DFT results

| crystal | symmetry | case | theory | remark | result |
|---|---|---|---|---|---|
| NaAg3Sr2S4 | Cm | - | BEEF-vdW | - | formation energy -1.1 eV atom⁻¹ |
| BaPdZn2Ga | Imm2 | at 2 GPa | MACE-MPA-0 (machine-learned potential) | - | lowest Γ-point phonon frequency excluding acoustic modes (imaginary reported as negative) 19.72 cm-1 |
| Mg4HgSe2Te3 | Imm2 | - | DFT (PBEsol) | - | shear sound speed (polycrystalline) 1.675 km/s; Debye temperature from elastic wave velocities 179.7 K |
| Cs2TlInTe2 | Pm | 2 + 2 superlattice | DFT (r2SCAN) | - | volume 46 Å³ per atom |
| Ca2ScTaO6 | P4/mmm | - | DFT-LDA | - | CBM effective mass 0.55 m_e |
| Y3Sc3CuSi2 | P-62m | - | DFT-LDA | - | computed electronic band gap 0.0 eV |
| Cs2CdGeCl6 | Fm-3m | - | PET-MAD-S 1.6 (machine-learned potential) | - | polycrystalline P-wave velocity 3.767 km/s; shear sound speed (polycrystalline) 2.086 km/s; Debye temperature from elastic wave velocities 224.2 K |
| CrCo2Al | I4/mmm | - | DFT (PBEsol) | - | volume 11 Å³ per atom |
| strontium fluorotitanate (SrTiF6) | R-3m | biaxially strained by -1.5% in the (0001) plane | SOGGA | - | E_strained − E_unstrained 3.373 meV/atom; ⟨σ∥⟩ (tension positive) -2.331 GPa |
| FeNi2MgN | P4/mmm | - | DFT-LDA | - | net magnetic moment μ 0.3 μB per atom |
| CoMgSb | F-43m | - | MACE-MPA-0 (machine-learned potential) | - | lowest Γ-point phonon frequency excluding acoustic modes (imaginary reported as negative) 157.3 cm-1 |
| AlRuPdIn | F-43m | - | HISS+SOC | without LO-TO splitting | top zone-centre optical mode 248 cm-1 |
| Bi2ScAlO6 | R3 | - | hybrid DFT (HSE06) | - | computed electronic band gap 4.1 eV |
| YAl2Ga2N5 | R3m | on the lattice of ScAl2Ga2N5 | hybrid DFT (HSE06) | - | computed minimum direct band gap 3.370 eV |
| BeCd3Te4 | Amm2 | - | SCAN+rVV10 | - | computed minimum direct band gap 1.289 eV |
| MgZn2SeTe2 | P3m1 | +3.6% uniaxial strain along [0001], other dimensions held | SCAN0 | - | computed electronic band gap 2.2 eV |
| vacancy-ordered double perovskite cesium hexabromostannate(IV) | - | - | SCAN | - | volume 36 Å³ per atom |
| Sr2LaRuO6 | P-1 | - | B3PW91 | not the ground state | net magnetic moment μ 0.3 μB per atom |
| ordered Sr0.25Ca0.75O | Pm-3m | - | DFT (r2SCAN) | - | volume 15 Å³ per atom |
| NbCu2Al | P4mm | - | LDA (VWN) | - | near-Fermi-level density of states (DOS, window half-width ≈ 0.2 eV) 0.351 states/eV per atom; mean Fermi speed 5.887 10⁵ m/s |
| MoRu7 | P-6m2 | - | DFT (PBEsol) | - | compression modulus 336 GPa |
| HfSn2 | I4/mmm | fixed NbSn2 cell | DFT (PBEsol) | - | computed electronic band gap 0.0 eV |
| Cs2Sn2Cl5I | Amm2 | (001) biaxial strain, ε∥ = +2%, ε⊥ = 0 | DFT (r2SCAN) | - | lowest Γ-point phonon frequency excluding acoustic modes (imaginary reported as negative) -110.0 cm-1 |
| TiSi2C3 | Imm2 | - | DFT (r2SCAN) | - | CBM effective mass 0.38 m_e |
| In2B3As2Sb3 | Imm2 | - | DFT-LDA | - | volume 22 Å³ per atom |
| ordered Zr0.5Ti0.5Se2 | P2/m | biaxially strained by -3% in the (100) plane | optB88-vdW | - | near-Fermi-level density of states (DOS, window half-width ≈ 0.2 eV) 0.242 states/eV per atom |
| As4S3O | P1 | -3% biaxial strain in the (001) plane | PET-OMAD-S+D3(BJ) (machine-learned potential) | without LO-TO splitting | top zone-centre optical mode 540 cm-1 |
| Cs2YSbTe4 | P2/m | - | evGW0@r2SCAN | - | computed electronic band gap 1.9 eV |
| Ti4AgC2Sb | P-6m2 | - | LAK | - | computed electronic band gap 0.0 eV |
| Sn3Ge2Si | I-4m2 | - | SevenNet-0 (machine-learned potential) | - | formation energy 0.1 eV atom⁻¹ |
| Ga4TeSe2S | Cm | - | rVV10 | - | CBM effective mass 0.12 m_e |
| ordered ZrSe0.75S1.25 | Cm | fixed Nb4Se3S5 cell | rVV10 | - | ⟨dNN⟩ 2.560 Å; avg. NN distance at the Zr site (6 neighbors) 2.584 Å |